## tetragonal TlCsSe (P4/nmm, no. 129)
DFT-HSE06 results
a: 5.237 Å
length of lattice vector c: 8.633 Å
density ρ: 5.838 g/cm3
avg. NN distance rNN: 3.401 Å

## rhombohedral BiCaBaBr (R-3m, no. 166), in the unit cell of BaCaSbBr
DFT-HSE06 results
electron effective mass m*: 0.58 m0

## monoclinic AgYSSe (P21, no. 4), at a pressure of 6 GPa
DFT-PBEsol results
theoretical Eg (direct): 0.828 eV

## monoclinic Cu5Pt (P2/m, no. 10)
vdW-DF2 results
ΔHf: -0.08 eV/atom

## LaYO2Te (I4mm)
DFT-PBEsol results
ε(0): 22.0

## orthorhombic CoMoTi4 (Cmmm, no. 65)
DFT-r2SCAN results
a: 4.351 Å
lattice parameter b: 9.592 Å
length of lattice vector c: 4.362 Å
density ρ: 6.319 g/cm3
avg. NN distance rNN: 2.627 Å

## tetragonal TiLi2MgS4 (I-42m, no. 121)
DFT-HSE06 results
theoretical electronic band gap: 3.15 eV

## monoclinic HI3 (P21/m, no. 11)
DFT-r2SCAN results
theoretical electronic band gap: 1.10 eV

## orthorhombic La4AsSe2S (Fmmm, no. 69)
vdW-DF2 results
remark: doubtful: it includes the strain energy of another functional's geometry
ΔHf: -1.96 eV/atom

## cubic NiSrBaSbO6 (F-43m, no. 216), (001) plane strained biaxially by +1%
DFT-r2SCAN results
density ρ: 6.595 g/cm3
avg. NN distance rNN: 2.141 Å
shortest Sr nearest-neighbour distance: 2.808 Å
maximum distance from Sr to its first-shell neighbors: 2.832 Å
out-of-plane strain normal to (001): -0.726 %

## La2FeIr4Si3 (P-4m2)
DFT-r2SCAN results
remark: not the ground state
bulk elastic modulus: 172 GPa

## tetragonal AuCuCs2Cl2Br4 (I4/mmm, no. 139)
MACE-MPA-0 (machine-learned potential) results
lowest ω_opt(Γ) (< 0 if imaginary): 16.85 cm⁻¹

## tetragonal In4AuPd5 (P4/mmm, no. 123), +3% biaxial strain parallel to (100), zero out-of-plane strain
DFT-r2SCAN results
avg. NN distance rNN: 2.857 Å
shortest Pd nearest-neighbour distance: 2.799 Å
maximum distance from Pd to its first-shell neighbors: 3.399 Å

## rhombohedral Tl2CaSe2O8 (R-3m, no. 166)
DFT-HSE06 results
theoretical electronic band gap: 5.47 eV

## zirconium nitride iodide, nanosheet, in the unit cell of UNI
DFT-r2SCAN results
ionization energy: 6.45 eV

## monoclinic GaZn2Rh (P21/m, no. 11), +1% biaxial strain parallel to (001), zero out-of-plane strain
DFT-r2SCAN results
electronic DOS in a window of about ±0.2 eV centered on the Fermi energy: 0.360 states/eV per atom
strain energy Es: 2.423 meV per atom
mean in-plane normal stress in the tension-positive convention: 2.909 GPa

## GeSc2Se4, sheet
HSE12s results
remark: doubtful
conduction band minimum below the vacuum level: 4.86 eV

## orthorhombic GaB2P3 (Imm2, no. 44)
optB88-vdW results
remark: doubtful: it includes the strain energy of another functional's geometry
ΔHf: -0.30 eV/atom

## V2MoO6 (P-31m), +3.6% biaxial strain in the (0001) plane
DFT-PBEsol results
net magnetization: 0.44 μB/atom

## cubic MgCo2Si (Fm-3m, no. 225)
DFT-HSE06 results
stiffness matrix element C44: 133.9 GPa
Voigt-Reuss-Hill Poisson ratio ν_VRH: 0.220
polycrystalline longitudinal elastic wave velocity vl: 7.574 km s⁻¹
transverse sound velocity vt of the polycrystalline aggregate: 4.537 km s⁻¹
θD from elastic constants: 670.7 K

## tetragonal NbTiSb (I4mm, no. 107)
DFT-r2SCAN results
electronic DOS in a window of about ±0.2 eV centered on the Fermi energy: 0.557 states/eV per atom
average Fermi velocity: 3.912 10⁵ m/s
Hill shear modulus: 82.30 GPa
polycrystalline Young's modulus (Hill): 207.8 GPa
stiffness matrix element C11: 226.1 GPa
stiffness matrix element C12: 102.7 GPa

## NaAgMnH6 (F-43m)
MACE-MPA-0 (machine-learned potential) results
ΔHf: 0.10 eV/atom

## tetragonal PdCaCl4 (I4/mcm, no. 140)
DFT-PBEsol results
directionally averaged hole effective mass (harmonic mean): 1.839 m0

## Pb2Mg2SSe3 (P4mm), +3% biaxial strain in the (110) plane
SG4 results
atomic volume: 25.2 Å3/atom

## monoclinic LuSbO4 (P21/c, no. 14), in the unit cell of LuBiO4
DD-RSH-CAM results
theoretical Eg (direct): 5.033 eV

## monoclinic C6H8Cl2N2Ni (P2/c, no. 13), at a pressure of 6 GPa
B3LYP results
theoretical Eg (direct): 3.655 eV

## monoclinic NiCoAu5Fe3 (Pm, no. 6)
EAM (force field) results
atomic volume: 14.1 Å3/atom

## tetragonal Cr2ScGe2 (I4/mmm, no. 139), (001) plane strained biaxially by -1%
DFT-r2SCAN results
out-of-plane strain normal to (001): 0.619 %

## rhombohedral Te2Se (R3m, no. 160), at a pressure of 0.5 GPa
HSE06+D3 results
atomic volume: 30.0 Å3/atom

## hexagonal Sc5C3N (P63mc, no. 186)
DFT-PBEsol results
remark: without LO-TO splitting
ω_max(Γ): 630 cm⁻¹

## hexagonal hafnium disulfide (P-6m2, no. 187)
DFT (LDA) results
atomic volume: 21.0 Å3/atom

## orthorhombic silicon disulfide
RS-DDH results
remark: doubtful: the result may owe much to the strain of another method's geometry
median of the optical transition energies: 9.624 eV